formula  system  theory  e²qQ/h of ²⁷Al [MHz]  Voronoi spin population of the atom [electrons]
aluminum nitride  Hf_Al-Ga_Al complex, charge 0, spin 1/2, about C1 symmetry, nucleus: Al with 4 N at 1.90 to 1.92 Å, 2.97 Å from the atom with the most spin  r2SCAN on HSE06 geometries  -1.77  0.124